formula; space group; case; functional; remark; result
orthorhombic Ca2Ru2O7; Imma, no. 74; cobalt substitutional on ruthenium (CoRu) (site 1 of 2), 1 in every 8 substituted; PBEsol; doubtful; total magnetization of the cell 2.437 μ_B
monoclinic ZrSn3S7Se; Pm, no. 6; two-dimensional crystal, thickness 1 layer; HISS; -; calculated energy gap 1.52 eV
Ti2SbTe2; R-3m; -; HSE06+D3(BJ); -; calculated energy gap 0.00 eV
monoclinic ScPb2BiO6; P2_1/c, no. 14; neutral lead vacancy (VPb), 40-atom cell, chemical potentials of the pure elements; PET-MAD-S 1.6+D3(BJ) (machine-learned potential); -; defect formation energy 4.31 eV
monoclinic K2RuBr6; C2/m, no. 12; neutral bromine vacancy (VBr) (2-fold site), 36-atom supercell; r2SCAN; -; "total magnetization of the cell 7 μ_B; highest spin moment of any atom 1.365 μ_B"
tetragonal hafnium diantimonide (HfSb2); P4/nmm, no. 129; neutral antimony-on-hafnium antisite defect (SbHf), 24-atom supercell; HSE06; -; density of states N(E) averaged over approximately EF ± 0.4 eV 0.313 states/eV per atom
MgAg3Zn3; -; (0001) film, about 9 Å thick (on the ordered crystal's own axes), with Au for the outermost Ag; HSE06; -; density of states N(E) averaged over approximately EF ± 0.2 eV 0.324 states/eV per atom
orthorhombic Ti3IrO; Cmcm, no. 63; -; BLYP; doubtful: it includes the strain energy of another functional's geometry; formation energy from the elements -1.55 eV/atom